Calculations on an ordered monolayer of the thiol C6H5F9S (R-SH → RS* + ½ H2, R = 1H,1H,2H,2H-perfluorohexyl) on bare (0001)-oriented cobalt surface (grafting density 3.81 molecules/nm², 2 per simulation cell) with BEEF-vdW on rev-vdW-DF2 geometries (remark: this kind of calculation missed its lab check; such changes were mostly too negative) yield a work function difference (coated minus uncoated) of 0.55 eV.